Compound	Symmetry	Case	Method	Remark	Seebeck coefficient S at T = 900 K and doping concentration 1e+18 cm⁻³ [μV/K]	Seebeck coefficient S at T = 900 K and doping concentration 1e+19 cm⁻³ [μV/K]	Seebeck coefficient S at T = 900 K and doping concentration 1e+20 cm⁻³ [μV/K]	Seebeck coefficient S at T = 900 K and doping concentration 1e+21 cm⁻³ [μV/K]
α-RuP4	P21/c	holes	r2SCAN + spin-orbit coupling	The undoped crystal's own electrons and holes change the coefficient by 10 μV/K or more up to 10¹⁹ per cm³ at 900 K, and the second set's often at heavier doping and lower temperature too. Those values hang on the gap, and on giving electrons and holes the same relaxation time. r2SCAN usually makes a gap too narrow. HSE06 gives these bands a gap of 1.49 eV	271	525	352	162
HgMgSeS	R3m, No. 160	p-type conduction	r2SCAN + spin-orbit coupling	The undoped crystal's own electrons and holes change the coefficient by 10 μV/K or more up to 10¹⁸ per cm³ at 900 K, and the second set's often at heavier doping and lower temperature too. Those values hang on the gap, and on giving electrons and holes the same relaxation time. r2SCAN usually makes a gap too narrow. HSE06 gives these bands a gap of 1.12 eV	191	461	280	121
HgCu2SiS4	Pmn2_1, No. 31	p-type conduction	HSE06 + spin-orbit coupling	-	742	544	348	171
Ca3SeS2	P-3m1, No. 164	p-type conduction	HSE06 + spin-orbit coupling	-	647	449	261	112